* SnGe2SeTe2 [#156], (11-20)-oriented surface, 8.4 Å thick: PET-OMAD-S (machine-learned potential) specific surface energy 0.26 J/m2
* lautite (CuAsS) [Pnma], (010) surface, 5.6 Å film: MACE-MPA-0 (machine-learned potential) specific surface energy 0.34 J/m2
* LaSbTe [#129], (100)-oriented surface, 8.7 Å thick: PBE (remark: doubtful: it includes the strain energy of another functional's geometry) specific surface energy 0.64 J/m2
* CsCl-type MgRh [#221], (110)-oriented surface, 8.8 Å thick: rVV10 (remark: doubtful: it includes the strain energy of another functional's geometry) specific surface energy 1.70 J/m2
* TiGeO4 [#65], (010)-oriented surface, 9.6 Å thick: rigid-ion Morse (force field) specific surface energy 1.77 J/m2
* Ge5C [Imm2], (100) surface, 7.6 Å film: PBE specific surface energy 0.84 J/m2
* orthorhombic NaO4Cl [#63], (001)-oriented surface, 10.7 Å thick: PBEsol specific surface energy 0.11 J/m2
* CoNiSi2 [#26], (010)-oriented surface, 11.5 Å thick: LDA (remark: doubtful: it includes the strain energy of another functional's geometry) specific surface energy 3.65 J/m2
* TiNbC2 [#123], (110)-oriented surface, 6.6 Å thick: WC (remark: doubtful: it includes the strain energy of another functional's geometry) specific surface energy 1.66 J/m2
* LaBC [#107], (100)-oriented surface, 6.0 Å thick: r2SCAN specific surface energy 1.30 J/m2
* MgZn3S2Se2 [#156], (11-20)-oriented surface, 8.0 Å thick: PET-OMAD-S+D3(BJ) (machine-learned potential) specific surface energy 0.64 J/m2
* Al3P2As [#156], (11-20)-oriented surface, 5.9 Å thick: LDA (remark: doubtful: it includes the strain energy of another functional's geometry) specific surface energy 1.06 J/m2